Computed values

ωB97M-V with measured sublimation enthalpies and rev-vdW-DF2's formation energy of the solid predicts that the reaction 2 NiCp2(g) + 3/2 SiH3Cl(g) → Ni2Si(s) + 4 CpH(g) + 1/2 SiHCl3(g) (remark: this method missed its lab check) has a reaction enthalpy at 298 K of -3.42 eV. ωB97M-V with measured sublimation enthalpies predicts that the reaction IrCl(CO)3(g) + 1/2 chd(g) → Ir(s) + 1/2 C6H6(g) + 3 CO(g) + HCl(g) (chd: 1,3-cyclohexadiene) (remark: this method missed its lab check) has a reaction enthalpy at 298 K of 0.93 eV. ωB97M(2) with measured sublimation enthalpies predicts that the reaction Rh(CH2CHCH2)(CO)2(g) + 5/2 HCHO(g) → Rh(s) + CH3CHCH2(g) + 9/2 CO(g) + 2 H2(g) (remark: the same calculation in ωB97M-V missed its lab check) has a reaction enthalpy at 298 K of 0.17 eV. ωB97M-V with measured sublimation enthalpies gives the reaction Ru(EtCp)2(g) + 28 O3(g) → Ru(s) + 14 CO2(g) + 9 H2(g) + 28 O2(g) (remark: this method missed its lab check) a reaction enthalpy at 298 K of -109.87 eV. ωB97M-V with measured sublimation enthalpies and rev-vdW-DF2's formation energy of the solid gives the reaction 6 Al(CH3CH(CH2)CH3)3(g) + 1/2 [ScBr3]2(g) → Al3Sc(s) + 3 Al(CH3CH(CH2)CH3)2Br(g) + 12 CH3C(CH2)CH3(g) + 6 H2(g) (remark: this method missed its lab check) a reaction enthalpy at 298 K of 7.85 eV. ωB97M-V with measured sublimation enthalpies and rev-vdW-DF2's formation energy of the solid gives TiBr$_4$(g) + 6 SiHCl$_3$(g) → TiSi$_2$(s) + 4 SiCl$_4$(g) + 4 HBr(g) + 2 HCl(g) (remark: this method missed its lab check) a reaction enthalpy at 298 K of 3.44 eV. ωB97M-V with measured sublimation enthalpies and rev-vdW-DF2's formation energy of the solid gives the reaction 2 CoH(PF3)4(g) + 9 Al(CH3)3(g) + 7/2 H2(g) → Co2Al9(s) + 8 PF3(g) + 18 CH3(g) + 9 CH4(g) (remark: this method missed its lab check) a reaction enthalpy at 298 K of 24.87 eV. ωB97M(2) with measured sublimation enthalpies and rev-vdW-DF2's formation energy of the solid gives the reaction Pt(CH3)2(cod)(g) + SiH4(g) → PtSi(s) + 2 CH2CHCCH(g) + 4 H2(g) + 2 CH3(g) (cod: 1,5-cyclooctadiene) (remark: the same calculation in ωB97M-V missed its lab check) a reaction enthalpy at 298 K of 6.60 eV. CCSD(T) with measured sublimation enthalpies and rev-vdW-DF2's formation energy of the solid predicts that the reaction NbCp(CO)4(g) + 4 SiH3Cl(g) → NbSi2(s) + 5/3 CH3CCH(g) + 2 SiCl2(g) + 4 CO(g) + 31/6 H2(g) has a reaction enthalpy at 298 K of 4.95 eV. ωB97M-V with measured sublimation enthalpies predicts that the reaction MoO2F2(g) + CH3OH(g) → Mo(s) + CO2(g) + H2O(g) + 2 HF(g) (remark: this method missed its lab check) has a reaction enthalpy at 298 K of -0.55 eV. ωB97M(2) with measured sublimation enthalpies and rev-vdW-DF2's formation energy of the solid gives the reaction 1/2 [RuF5]2(g) + 9/8 Si2H6(g) → RuSi(s) + 5/4 SiF4(g) + 27/8 H2(g) (remark: the same calculation in ωB97M-V missed its lab check) a reaction enthalpy at 298 K of -12.78 eV. ωB97M(2) with measured sublimation enthalpies and rev-vdW-DF2's formation energy of the solid gives the reaction AlH3(N(CH3)3)(g) + RuO4(g) → RuAl(s) + 1/6 N(CH3)3(g) + 5/6 CH3NCH2(g) + 5/6 CO(g) + 19/6 H2O(g) (remark: the same calculation in ωB97M-V missed its lab check) a reaction enthalpy at 298 K of -6.26 eV. ωB97M(2) with measured sublimation enthalpies and rev-vdW-DF2's formation energy of the solid predicts that the reaction Ni(iPr-amd)2(g) + 2/3 Si3H8(g) → NiSi2(s) + 2 CH3CH(CH3)NCCH2(g) + 2 CH3CN(g) + C2H2(g) + 20/3 H2(g) (iPr-amd: N,N'-diisopropylacetamidinate) (remark: the same calculation in ωB97M-V missed its lab check) has a reaction enthalpy at 298 K of 6.11 eV. ωB97M(2) with measured sublimation enthalpies and rev-vdW-DF2's formation energy of the solid predicts that the reaction Co(Me-amd)2(g) + 4 SiH2I2(g) → CoSi2(s) + 2 CH3NC(CH3)NCH2(g) + 2 SiI4(g) + 5 H2(g) (Me-amd: N,N'-dimethylacetamidinate) (remark: the same calculation in ωB97M-V missed its lab check) has a reaction enthalpy at 298 K of -0.02 eV. ωB97M-V with measured sublimation enthalpies and rev-vdW-DF2's formation energy of the solid gives the reaction 6 AlH3(N(CH3)3)(g) + Ru(CO)4(g) → RuAl6(s) + 6 N(CH3)3(g) + 4 CO(g) + 9 H2(g) (remark: this method missed its lab check) a reaction enthalpy at 298 K of -1.03 eV. ωB97M(2) with measured sublimation enthalpies and rev-vdW-DF2's formation energy of the solid gives the reaction 7 Al(CH3CH(CH2)CH3)3(g) + TiF4(g) → Al3Ti(s) + 4 Al(CH3CH(CH2)CH3)2F(g) + 13 CH3C(CH2)CH3(g) + 13/2 H2(g) (remark: the same calculation in ωB97M-V missed its lab check) a reaction enthalpy at 298 K of 6.73 eV. CCSD(T) with measured sublimation enthalpies and rev-vdW-DF2's formation energy of the solid predicts that the reaction Ta((CH3)3CN)(N(CH3)2)3(g) + Si2H6(g) → TaSi2(s) + CH3C(CH2)CH3(g) + 2 CH3NCH2(g) + 2 HCN(g) + 13/2 H2(g) has a reaction enthalpy at 298 K of 4.80 eV. CCSD(T) with measured sublimation enthalpies and rev-vdW-DF2's formation energy of the solid gives the reaction 2 MoOCl4(g) + 7/2 SiH3N(CH3)2(g) → MoSi2(s) + MoO2Cl2(g) + 3/2 SiCl4(g) + 7/2 CH3NCH2(g) + 7 H2(g) a reaction enthalpy at 298 K of -3.01 eV.